{"formula": "orthorhombic PtSi", "sg": "Pnma", "case": "(001) surface, 5.9 Å film", "xc": "DFT (PBE)", "density of states N(E) averaged over approximately EF ± 0.2 eV [states/eV per atom]": 0.522}
{"formula": "Cs2Ga2Te3S", "sg": "#1", "xc": "PET-OMat-S+D3(BJ) (machine-learned potential)", "bulk elastic modulus [GPa]": 11}
{"formula": "rock-salt ZrN", "sg": "Fm-3m", "case": "neutral Zr vacancy, 32-atom cell", "xc": "DFT (PBE)", "density of states N(E) averaged over approximately EF ± 0.4 eV [states/eV per atom]": 0.318}
{"formula": "ThGeTe", "sg": "#139", "xc": "r2SCAN meta-GGA", "formation energy [eV/atom]": -1.14}
{"formula": "BaPbS2O8", "sg": "#26", "xc": "MACE-MPA-0 (machine-learned potential)", "volume [Å^3/atom]": 14.9}
{"formula": "Ni3Fe", "case": "(111) film, about 8 Å thick", "xc": "r2SCAN meta-GGA", "magnetization M [μB/atom]": 1.30}
{"formula": "ScInN2", "sg": "#8", "xc": "PET-MAD-S 1.6+D3(BJ) (machine-learned potential)", "bulk elastic modulus [GPa]": 201}
{"formula": "AlIn3", "sg": "#221", "xc": "DFT (PBEsol)", "volume [Å^3/atom]": 23.3}